Compound & System & Theory & Remark & Mean length of the bonds involved in the stretch [angstrom] \\
\hline
α-cristobalite SiO2(101) with 4.9 single silanols per nm² & band of the Ru-C stretch of CH bonded to two C and Ru (mixed with the skeletal bend at CH bonded to two C and Ru; one mode per cell) at the reacting site after the step Ru(chd)(CO)3 → Ru(chd)(CO)2* + CO (chd = 1,3-cyclohexadiene), 1.6 nm² cell & rev-vdW-DF2 & the product may have lower forms & 2.133 \\